Relaxed structures from a DFT study of cleavage through a sheet of interstitial Fe in the (10-10) plane of AlN (P63mc); wurtzite structure, 1.62 Fe per nm² or 1 per 4 primitive cells of the plane, neutral cell, cut between atomic planes 1.79 Å apart, with Al and N outermost on both sides

They can include metastable forms, forms that only their symmetry keeps from distorting, and reference structures, such as a clean host or a free molecule. Many lattices were held, and may come from another functional. Learned potentials proposed many of the starting structures, and made any amorphous part.

A slab (32 Al, 1 Fe and 32 N atoms, net moment 2 μB), relaxed in r2SCAN with the first 16 atoms held:
65
Lattice="6.2097 -4.9754 0 6.2097 4.9754 0 0 0 21.5" pbc="T T F"
N 6.21 -4.375 9.835
Al 3.105 -2.476 9.835
Al 6.21 -2.476 9.835
Al 9.314 -2.476 9.835
N 3.105 0.6 9.835
N 6.21 0.6 9.835
N 9.314 0.6 9.835
Al 6.21 2.499 9.835
Al 6.21 -4.964 11.628
N 3.105 -1.887 11.628
N 6.21 -1.887 11.628
N 9.314 -1.887 11.628
Al 3.105 0.011 11.628
Al 6.21 0.011 11.628
Al 9.314 0.011 11.628
N 6.21 3.088 11.628
N 3.105 -2.381 6.311
N 6.209 -2.381 6.311
N 9.315 -2.381 6.311
N 6.209 2.595 6.311
Al 6.209 -4.108 6.57
Al 3.105 0.867 6.57
Al 6.209 0.867 6.57
Al 9.315 0.867 6.57
Al 4.657 -1.789 7.029
Al 7.762 -1.79 7.028
Al 4.657 3.186 7.029
Al 7.762 3.186 7.028
N 1.552 0.103 7.105
N 4.657 0.103 7.106
N 7.762 0.103 7.105
N 10.867 0.103 7.107
N 4.657 -1.898 8.988
N 7.761 -1.899 8.984
Al 1.553 -0.029 9.018
Al 4.657 -0.028 9.019
Al 7.762 -0.029 9.018
Al 10.867 -0.03 9.02
N 4.657 3.076 8.985
N 7.763 3.077 8.984
Al 4.657 -2.51 12.461
Al 7.78 -2.484 12.514
N 1.568 0.593 12.536
N 4.657 0.605 12.472
N 7.746 0.593 12.536
N 10.867 0.599 12.492
Al 4.657 2.507 12.487
Al 7.744 2.492 12.514
Al 4.657 -0.007 14.235
N 4.657 3.138 14.238
N 4.657 -1.885 14.294
N 7.78 -1.87 14.362
Al 1.572 0.035 14.419
Al 7.743 0.035 14.419
Al 10.867 0.032 14.371
N 7.744 3.106 14.362
Al 6.218 -2.613 14.953
Al 9.306 2.362 14.953
Al 3.169 2.483 15.147
Al 6.145 2.483 15.147
N 6.215 -4.36 15.153
N 3.183 0.611 15.189
N 6.131 0.611 15.189
N 9.309 0.615 15.153
Fe 4.657 1.055 16.544

A slab (32 Al, 1 Fe and 32 N atoms, net moment 4 μB), relaxed in r2SCAN with the first 16 atoms held:
65
Lattice="6.2097 -4.9754 0 6.2097 4.9754 0 0 0 21.5" pbc="T T F"
N 6.21 -4.375 9.835
Al 3.105 -2.476 9.835
Al 6.21 -2.476 9.835
Al 9.314 -2.476 9.835
N 3.105 0.6 9.835
N 6.21 0.6 9.835
N 9.314 0.6 9.835
Al 6.21 2.499 9.835
Al 6.21 -4.964 11.628
N 3.105 -1.887 11.628
N 6.21 -1.887 11.628
N 9.314 -1.887 11.628
Al 3.105 0.011 11.628
Al 6.21 0.011 11.628
Al 9.314 0.011 11.628
N 6.21 3.088 11.628
N 3.105 -2.382 6.312
N 6.21 -2.382 6.312
N 9.315 -2.381 6.311
N 6.21 2.594 6.312
Al 6.21 -4.11 6.567
Al 3.105 0.866 6.566
Al 6.21 0.866 6.567
Al 9.315 0.865 6.567
Al 4.657 -1.791 7.028
Al 7.762 -1.791 7.028
Al 4.658 3.185 7.028
Al 7.763 3.184 7.028
N 1.553 0.102 7.104
N 4.657 0.102 7.105
N 7.762 0.102 7.104
N 10.867 0.102 7.106
N 4.656 -1.898 8.987
N 7.762 -1.899 8.984
Al 1.553 -0.029 9.016
Al 4.657 -0.028 9.017
Al 7.761 -0.03 9.017
Al 10.867 -0.031 9.019
N 4.657 3.076 8.985
N 7.763 3.077 8.985
Al 4.662 -2.516 12.454
Al 7.781 -2.484 12.53
N 4.655 0.609 12.475
N 7.742 0.603 12.541
N 10.867 0.597 12.496
Al 4.646 2.515 12.496
Al 7.75 2.495 12.5
N 1.575 0.585 12.557
Al 4.653 -0.032 14.209
N 4.724 3.164 14.234
N 4.658 -1.902 14.287
N 7.696 -1.846 14.32
Al 1.591 0.031 14.447
Al 7.736 0.02 14.424
Al 10.873 0.035 14.384
N 7.76 3.096 14.364
Al 6.211 -2.635 14.954
Al 9.317 2.357 14.96
Al 6.166 2.462 15.039
N 6.227 -4.378 15.183
N 6.089 0.62 15.232
N 9.302 0.612 15.155
Fe 3.152 2.476 15.155
N 3.231 0.472 15.312
Al 4.617 0.857 16.597

A slab (32 Al, 1 Fe and 32 N atoms, net moment 4 μB), relaxed in r2SCAN with the first 16 atoms held:
65
Lattice="6.2097 -4.9754 0 6.2097 4.9754 0 0 0 21.5" pbc="T T F"
N 6.21 -4.375 9.835
Al 3.105 -2.476 9.835
Al 6.21 -2.476 9.835
Al 9.314 -2.476 9.835
N 3.105 0.6 9.835
N 6.21 0.6 9.835
N 9.314 0.6 9.835
Al 6.21 2.499 9.835
Al 6.21 -4.964 11.628
N 3.105 -1.887 11.628
N 6.21 -1.887 11.628
N 9.314 -1.887 11.628
Al 3.105 0.011 11.628
Al 6.21 0.011 11.628
Al 9.314 0.011 11.628
N 6.21 3.088 11.628
N 3.105 -2.383 6.313
N 6.209 -2.383 6.313
N 9.314 -2.382 6.312
N 6.209 2.593 6.312
Al 6.209 -4.111 6.568
Al 3.105 0.865 6.568
Al 6.209 0.865 6.568
Al 9.315 0.865 6.568
Al 4.657 -1.791 7.029
Al 7.762 -1.792 7.029
Al 4.657 3.184 7.029
Al 7.762 3.184 7.029
N 1.552 0.101 7.104
N 4.657 0.101 7.106
N 7.762 0.101 7.104
N 10.867 0.101 7.107
N 4.657 -1.898 8.989
N 7.761 -1.899 8.985
Al 1.553 -0.029 9.018
Al 4.657 -0.028 9.019
Al 7.762 -0.029 9.018
Al 10.867 -0.03 9.02
N 4.657 3.076 8.986
N 7.763 3.077 8.985
Al 4.657 -2.505 12.462
Al 7.779 -2.484 12.512
N 1.567 0.594 12.534
N 4.657 0.6 12.472
N 7.748 0.594 12.534
N 10.867 0.602 12.492
Al 4.657 2.499 12.479
Al 7.745 2.492 12.512
N 4.657 3.139 14.227
N 4.657 -1.885 14.3
Al 4.657 0 14.252
N 7.777 -1.867 14.369
Al 1.583 0.04 14.418
Al 7.731 0.04 14.418
Al 10.867 0.033 14.365
N 7.746 3.108 14.369
Al 6.216 -2.62 14.952
Al 9.308 2.355 14.952
Al 3.171 2.482 15.124
Al 6.143 2.482 15.124
N 6.218 -4.368 15.151
N 3.192 0.624 15.182
N 6.122 0.624 15.182
N 9.306 0.608 15.151
Fe 4.657 1.183 16.654

A periodic cell of the crystal with a sheet of the guest (32 Al, 1 Fe and 32 N atoms, net moment 2 μB), relaxed in r2SCAN with its height free:
65
Lattice="6.2097 -4.9754 0 6.2097 4.9754 0 0 0 10.8533" pbc="T T T"
Fe 4.658 -3.714 0.018
N 9.31 -1.95 0.896
N 3.097 -1.903 0.901
N 6.22 -1.903 0.901
Al 9.291 -0.073 0.92
Al 3.105 -0.001 0.893
Al 6.212 -0.001 0.893
N 6.217 3.025 0.896
Al 6.235 4.902 0.92
Al 7.753 -2.519 1.811
N 1.558 0.561 1.816
N 4.658 0.567 1.812
N 7.759 0.561 1.816
Al 4.658 2.468 1.813
Al 7.773 2.456 1.811
Al 4.658 -2.424 1.914
N 10.868 0.596 1.937
N 7.76 -1.916 3.61
Al 1.551 -0.014 3.617
Al 4.658 0.019 3.627
Al 7.766 -0.014 3.617
N 4.658 3.052 3.616
N 7.766 3.059 3.61
N 4.658 -1.871 3.673
Al 10.868 -0.02 3.657
N 6.218 -4.399 4.54
Al 6.218 -2.5 4.534
N 3.1 0.583 4.519
N 6.216 0.583 4.519
N 9.308 0.576 4.54
Al 3.102 2.478 4.518
Al 6.214 2.478 4.518
Al 9.308 2.475 4.534
N 3.102 -1.91 6.325
N 6.214 -1.91 6.325
N 9.32 -1.904 6.311
Al 0.008 -0.006 6.33
Al 3.11 -0.01 6.312
Al 6.206 -0.01 6.312
Al 9.308 -0.006 6.33
N 6.207 3.071 6.311
Al 4.658 -2.504 7.224
Al 7.774 -2.494 7.21
N 1.57 0.588 7.21
N 4.658 0.58 7.216
N 7.746 0.588 7.21
N 10.868 0.571 7.225
Al 4.658 2.475 7.211
Al 7.752 2.482 7.21
N 4.658 -1.892 9.008
N 7.806 -1.878 8.995
Al 10.868 -0.058 9.006
Al 1.57 0.013 9.003
Al 4.658 0.004 9.018
Al 7.747 0.013 9.003
N 4.658 3.041 9.019
N 7.72 3.097 8.995
N 6.302 -4.368 9.887
Al 3.029 -2.42 9.889
Al 6.288 -2.42 9.889
N 3.117 0.572 9.936
N 6.2 0.572 9.936
N 9.224 0.607 9.887
Al 3.113 2.474 9.935
Al 6.203 2.474 9.935
